Calculated properties

crystal & symmetry & case & method & remark & result \\
\hline
NSe & C2/c & at 1 GPa & r2SCAN+D3(BJ) & - & lowest optical phonon at the zone centre (negative if imaginary) 39.35 cm⁻¹ \\
Na2HgSnS4 & I-4 & - & GGA-PBEsol & - & elastic constant C33 26.38 GPa; elastic constant C44 14.63 GPa; highest zone-centre vibration of the computed cell 339.7 cm⁻¹; Poisson's ratio (Hill average) 0.378; longitudinal speed of sound in a polycrystal 3.214 km/s; transverse speed of sound in a polycrystal 1.422 km/s \\
Cd$_3$ZnSe$_3$Te & Pm & -0.8% biaxial strain parallel to (010) & Stillinger-Weber (force field) & without LO-TO splitting & top optical phonon 304 cm-1 \\
Rb$_2$PdAs$_2$ & Cmcm & - & DSH & doubtful: the k-points may have missed a band edge, or a crossing of bands & theoretical band gap 2.0 eV \\